{"formula": "tetragonal Sn2Cd2STe3", "sg": "P4/mmm, #123", "xc": "r²SCAN", "reflectivity R(λ = 589 nm) [%]": 50.45, "RI at 589 nm": 3.666, "optical constant k at λ = 589 nm": 2.797, "RI at 193 nm": 1.224, "optical constant k at λ = 193 nm": 1.611}
{"formula": "CrCo2PdN", "sg": "P4/mmm", "case": "+1.6% uniaxial strain along [001]", "xc": "GGA-PBEsol", "reflectivity R(λ = 589 nm) [%]": 60.01, "RI at 589 nm": 2.987, "optical constant k at λ = 589 nm": 3.739, "RI at 193 nm": 1.367, "optical constant k at λ = 193 nm": 2.210}
{"formula": "CaRhN", "sg": "P42/mmc", "xc": "GGA-PBEsol", "remark": "doubtful", "reflectivity R(λ = 589 nm) [%]": 54.51, "RI at 589 nm": 1.369, "optical constant k at λ = 589 nm": 2.534}
{"formula": "V4GaGe", "sg": "P4/mmm", "xc": "MS0", "reflectivity R(λ = 589 nm) [%]": 53.70, "RI at 589 nm": 3.950, "optical constant k at λ = 589 nm": 3.102, "RI at 193 nm": 1.632, "optical constant k at λ = 193 nm": 2.539}
{"formula": "PbZn4Se5", "sg": "I4/mmm", "xc": "r²SCAN", "reflectivity R(λ = 589 nm) [%]": 41.92, "RI at 589 nm": 4.161, "optical constant k at λ = 589 nm": 1.423, "RI at 193 nm": 1.278, "optical constant k at λ = 193 nm": 2.061}
{"formula": "orthorhombic Ge3Si3C4", "sg": "Imm2, #44", "case": "+1.5% shear deformation between [010] and [100]", "xc": "OFR2", "reflectivity R(λ = 589 nm) [%]": 22.55, "RI at 589 nm": 2.754, "optical constant k at λ = 589 nm": 0.361, "RI at 193 nm": 2.478, "optical constant k at λ = 193 nm": 2.822}
{"formula": "trigonal NiAg2", "sg": "P-3m1, #164", "xc": "DFT-LDA", "reflectivity R(λ = 589 nm) [%]": 62.09, "RI at 589 nm": 2.406, "optical constant k at λ = 589 nm": 3.713, "RI at 193 nm": 1.133, "optical constant k at λ = 193 nm": 1.519}
{"formula": "MnP-type IrSi", "xc": "GGA-PBEsol", "reflectivity R(λ = 589 nm) [%]": 38.92, "RI at 589 nm": 3.983, "optical constant k at λ = 589 nm": 1.119, "RI at 193 nm": 2.783, "optical constant k at λ = 193 nm": 2.291}
{"formula": "tetragonal Ga2CuTe4", "sg": "P-42m, #111", "xc": "r²SCAN", "reflectivity R(λ = 589 nm) [%]": 25.29, "RI at 589 nm": 2.954, "RI at 193 nm": 1.715, "optical constant k at λ = 193 nm": 2.077}
{"formula": "tetragonal Mn3NbTi2", "sg": "P4/mmm, #123", "case": "uniaxial strain ∥ [001]: -2.25%", "xc": "GGA-PBEsol", "reflectivity R(λ = 589 nm) [%]": 62.41, "RI at 193 nm": 0.737, "optical constant k at λ = 193 nm": 2.679}
{"formula": "tetragonal Ru6TiScB", "sg": "P4/nmm, #129", "xc": "GGA-PBEsol", "reflectivity R(λ = 589 nm) [%]": 60.19, "optical constant k at λ = 589 nm": 3.897, "RI at 193 nm": 1.083, "optical constant k at λ = 193 nm": 2.235}
{"formula": "Y4P3Bi", "sg": "Pm-3m", "xc": "SOGGA", "reflectivity R(λ = 589 nm) [%]": 37.87, "RI at 589 nm": 3.103, "optical constant k at λ = 589 nm": 1.773, "RI at 193 nm": 1.675, "optical constant k at λ = 193 nm": 2.149}